crystal, space group, system, functional, result
rhombohedral Al2B2P3Sb, R3m, -, DFT (r2SCAN), V/N 17.8 Å³/atom
trigonal TlMnSbI6, P312, -, DFT (PBEsol), total magnetic moment per atom 0.56 μ_B/atom
hexagonal YTiPt, P-62m, -, DFT (r2SCAN), density of states within about 0.4 eV of the Fermi energy 0.932 states/eV per atom
Pt7Cu, Fm-3m, "Ag substituting for Pt (next to 12 Pt), 1 in 28", hybrid DFT (HSE06), density of states within about 0.4 eV of the Fermi energy 0.800 states/eV per atom
trigonal Pd2In3, P-3m1, "Cd_{In} (6-fold site), 1 of 18 replaced", DFT (r2SCAN), energy of substitution 0.21 eV
rhombohedral Co2Sb3(11-20), R-3c, 9.6 Å thick film, PET-OMat-S (machine-learned potential), specific surface energy 0.91 J m⁻²
LiBS2, I-42d, -, hybrid DFT (HSE06), density 2.324 g/cc; average distance from each atom to its closest neighbor 2.051 Å; cell parameter a 5.336 Å; lattice parameter c 8.216 Å; mean bond length at the S site for 2-fold coordination 1.932 Å
tetragonal CoNi2AgAl4, P4/mmm, "v_{Co}^{0}, 32-atom supercell", r²SCAN+rVV10, density of states within about 0.4 eV of the Fermi energy 0.340 states/eV per atom; spin polarization near the Fermi level -8.43 %; largest on-site spin moment 0.969 μB